With PBE+D3(BJ), we obtain for monoclinic ordered MoS1.25Se0.75 [Pm, No. 6] ((001) biaxial strain, ε = +1.6%) (remark: doubtful) a me* of 0.69 m0. Calculations on orthorhombic ZrVSi2 [Pmmm, No. 47] with DFT-PBE yield a near-Fermi-level density of states (DOS, window half-width ≈ 0.2 eV) of 0.752 states/eV per atom. Calculations on YMn3Hf3Ge6 [P6mm] with AM05 (remark: doubtful: it includes the strain energy of another functional's geometry) yield a formation energy of -0.31 eV per atom. With DFT (r2SCAN), we obtain for KScPb2O6 [Amm2] (on the lattice of KScTi2O6) (remark: doubtful) a hole eff. mass (directional harmonic avg.) of 1.398 m0. Calculations on cubic MgMn2S4 [Fd-3m, No. 227] with DFT-PBE yield a total magnetic moment per atom of 0.57 μ_B/atom. With hybrid DFT (HSE06), we obtain for InBNAs [P3m1] a computed VBM–CBM gap of 0.00 eV. With DFT-PBEsol, we obtain for monoclinic FePtB [Cm, No. 8] a total magnetic moment per atom of 0.77 μ_B/atom. Calculations on tetragonal Pt2ZnAg [P4/mmm, No. 123] ((001) biaxial strain, ε = -1%) with DFT-PBEsol yield a volume of 14.8 Å3/atom.